{"formula": "HfSiO4", "sg": "I41/amd", "case": "Co on Hf's site, charge +1, spin 3, about C1 symmetry", "xc": "DFT-HSE06", "remark": "a lower, rearranged state exists; the ground state is unsure", "total spin population on the Co atoms [electrons]": 3.24, "total spin population on the Hf atoms [electrons]": -0.02, "total spin population on the O atoms [electrons]": 2.79, "total spin population on the Si atoms [electrons]": 0.00}
{"formula": "ordered Hf0.5Zr0.5O2", "sg": "Pc", "case": "Co_Hf defect, polar orthorhombic, layer-by-layer Hf/Zr ordering on (001), defect charge -2, total spin 3/2, defect point group ≈ C1", "xc": "DFT-HSE06", "total spin population on the Co atoms [electrons]": 2.77, "total spin population on the Hf atoms [electrons]": 0.01, "total spin population on the O atoms [electrons]": 0.21, "total spin population on the Zr atoms [electrons]": 0.01}